Crystal	Symmetry	System	Functional	Remark	Result
α-cristobalite SiO2(101) with 4.9 single silanols per nm²	-	reaction Si-O-H* + InMe3 → Si-O-InMe2* + CH4 (next cycle's ligand exchange; following O-H* + SiCl4 → O-SiCl3* + HCl and then O-SiCl3* + H2O → O-SiCl2(OH)* + HCl and then O-SiCl2(OH)* + H2O → O-SiCl(OH)2* + HCl and then O-SiCl(OH)2* + H2O → O-Si(OH)3* + HCl; the grafted Si is bonded to one O of the surface), 1.63 nm² cell	HSE06-D3(BJ)//r2SCAN+rVV10 with a ωB97M-V cluster correction	r2SCAN+rVV10 missed its lab check on barriers	Ea (from the adsorbed state) 0.80 eV; energy of the activated complex with the isolated reactants taken as zero -0.14 eV; reverse activation energy relative to the adsorbed products 1.58 eV; overall barrier height including desorption, max(Ej − Ei) over all states i and later states j 0.80 eV
BBr3···GeH2 reactant complex on the gas-phase insertion pathway to BBr2GeH2Br	-	singlet	r2SCAN-D4//ωB97X-D3(BJ)	not checked against measurements	298 K enthalpy referenced to the isolated reactants -104.8 kJ/mol
gaseous propionic acid (EtCOOH)	-	O atom (bonded to H and C), isolated molecule	all-electron r2SCAN ΔSCF on r2SCAN+rVV10 geometries	-	O 1s BE shift from O with 2 bonded H neighbors in H2O vapor 0.13 eV
monolayer WSe2 on a polar monolayer of CuBiP2Se6	-	2×2 on 1×1 cells, the polar layer strained to fit, the polar layer's dipole towards WSe2, which lies on its side with the Cu	rev-vdW-DF2	not checked against measurements	electrostatic potential step ΔV (upper minus lower vacuum) 0.338 V
Ru	P63/mmc	adsorbed atomic Br on the (0001) surface, unreconstructed, with the A step (close-packed, with a square microfacet), on the vicinal (01-19) surface with terraces 10.5 Å wide on average, between A and B steps in turn, one Br per 8.1 Å of step, with Br at the step, bonded to 2 Ru of the step's edge and 2 Ru of the step's foot	DFT (PBEsol)	-	height h above the ideal (unrelaxed) step edge 0.40 angstrom; Δx from the unrelaxed step edge (+x towards the lower terrace) 1.92 angstrom; nearest Br–Ru separation 2.54 angstrom
non-crystalline In–Ga–Zn oxide with [In]:[Ga]:[Zn] = 1:4:1	-	O atom (neighbours Ga at 1.85 Å (which has 3 O), Ga at 1.89 Å (4 O), Ga at 1.90 Å (5 O); 2.15 Å from the defect) at an O vacancy holding one H (charge +1; as H on metal; the missing O was bonded to 3 Ga; nearest metals Ga at 1.7 Å, Ga at 1.9 Å, Ga at 2.4 Å, Ga at 3.6 Å and Ga at 3.8 Å)	r2SCAN ΔSCF	not checked against measurements; a learned potential made the glass; without the cell's charged background, about 0.2 eV higher per unit of positive charge	O 1s core-level binding energy shift relative to the O average in the defect-free film 0.51 eV
clean Cu(111)	-	reaction Co(C5H5)(CO)* → Co(C5H5)* + CO* (further dissociation; following CoCp(CO)2 → Co(C5H5)(CO)* + CO*; the grafted Co is bonded to three Cu of the surface), 0.88 nm² cell	rev-vdW-DF2//r2SCAN+rVV10	not checked against measurements	energy barrier 1.11 eV; reverse barrier 0.13 eV
pristine anatase TiO2(101)	-	ordered monolayer of the phosphonic acid C11H26NO3P (R-PO(OH)2 → RPO3H* + H*, R = 11-aminoundecyl, H* on a surface anion), 5.17 molecules per nm², 2 per cell	r2SCAN+rVV10 on rev-vdW-DF2 geometries	this kind of calculation missed its lab check; such changes were mostly too negative; protons moved, so the layer isn't quite the equation's product	vacuum level shift ΔE_vac on coating, excluding band bending -1.82 eV
BN	F-43m	Fe on B's site, charge -1, spin 2, about D2d symmetry, nucleus: B with 4 N at 1.56 to 1.57 Å, 3.61 Å from the atom with the most spin, mean of 6 alike	r2SCAN on HSE06 geometries	-	nuclear quadrupole coupling constant of ¹¹B -0.18 MHz; spin density integrated over the atom's Voronoi cell 0.000 electrons
C2H5* on PhEt-covered Mo(110) (1.7 PhEt nm⁻²)	-	1.75 nm² cell, PhEt: ethylbenzene	r2SCAN+rVV10//rev-vdW-DF2	the same calculation in rev-vdW-DF2 missed its lab check on clean surfaces; the search may have missed a lower arrangement of the layer	energy of formation from CH4(g) and H2(g) 0.59 eV
amorphous In-Zn oxide (In:Zn = 1:3)	-	O atom (bonded to 1 In and 3 Zn; 2.88 Å from the defect) at interstitial H (charge -1; as a hydroxyl; nearest metals Zn at 2.4 Å, Zn at 2.7 Å, Zn at 2.7 Å, In at 2.8 Å and In at 2.9 Å)	DFT (r2SCAN)	such values missed their lab check; a learned potential made the glass; it may ionize in a larger cell; metals trap two of the electrons, and in HSE06 such forms are almost never as stable as charge +1; includes a lasting rearrangement of the glass	C_Q(¹⁷O) -2.15 MHz; EFG tensor asymmetry 0.81
non-crystalline In–Ga–Zn oxide with [In]:[Ga]:[Zn] = 1:2:1	-	O atom (bonded to 2 Ga and 1 Zn; 2.90 Å from the defect) at an O vacancy (charge 0; the missing O was bonded to 1 In, 1 Ga and 1 Zn; nearest metals Ga at 1.6 Å, Zn at 1.8 Å, In at 2.5 Å, Zn at 3.2 Å and Ga at 3.3 Å)	DFT (r2SCAN)	not checked against measurements; a learned potential made the glass; with the core hole its sign may differ	O 1s XPS binding energy shift (initial-state approximation) referenced to the mean of all O sites in the defect-free film -0.27 eV; initial-state oxygen 1s core-electron binding energy minus that of the same atom without the defect -0.15 eV